We ran r2SCAN with half a core hole on an O atom (neighbours Ga at 1.83 Å (which has 4 O), Zn at 1.92 Å (4 O), Zn at 1.98 Å (5 O), Zn at 2.47 Å (5 O)) in amorphous oxide of Ga and Zn in the atomic ratio 1:2 (quenched, defect-free, sample ID 4, 1 eV broadening applied, energy calibrant: measured ZnO peak) (remark: not checked against measurements; a learned potential made the glass) and found that its peak cross-section of the O K-edge absorption (1st of 3 peaks) is 1.06 Mb, its peak cross-section of the O K-edge absorption (2nd of 3 peaks) is 1.22 Mb and its peak cross-section of the O K-edge absorption (3rd of 3 peaks) is 0.51 Mb.
We ran r2SCAN with a full core hole on an O atom (of a hydroxyl; neighbours In at 2.24 Å (which has 6 O), In at 2.25 Å (6 O), In at 2.25 Å (5 O); H at 0.977 Å; 0.98 Å from the defect) at interstitial H (charge +1; as a hydroxyl; nearest metals In at 2.8 Å, In at 2.8 Å, Ga at 2.8 Å, In at 2.9 Å and Ga at 2.9 Å) in InGaZnO₄ in a low-density amorphous state at 4.75 g/cm³ (broadened by 1 eV, energy scale aligned to the experimental peak of ZnO) (remark: not checked against measurements; a learned potential made the glass) and found that its peak cross-section of the O K-edge absorption (1st of 2 peaks) is 0.98 Mb and its peak cross-section of the O K-edge absorption (2nd of 2 peaks) is 1.36 Mb.
When an O atom (neighbours Ga at 1.79 Å (which has 4 O), In at 2.09 Å (6 O); 3.47 Å from the defect) at an O vacancy (charge +2; the missing O was bonded to 1 In, 1 Ga and 1 Zn; nearest metals In at 2.8 Å, Zn at 2.9 Å, Ga at 3.1 Å, In at 3.3 Å and Ga at 3.5 Å) in amorphous indium gallium zinc oxide with an atomic ratio of In:Ga:Zn = 2:3:1 (broadened by 1 eV, energy scale aligned to the experimental peak of ZnO) is calculated with r2SCAN with a full core hole (remark: not checked against measurements; a learned potential made the glass; includes a lasting rearrangement of the glass), the peak cross-section of the O K-edge absorption (1st of 3 peaks) is 1.05 Mb, the peak cross-section of the O K-edge absorption (2nd of 3 peaks) is 0.70 Mb and the peak cross-section of the O K-edge absorption (3rd of 3 peaks) is 0.45 Mb.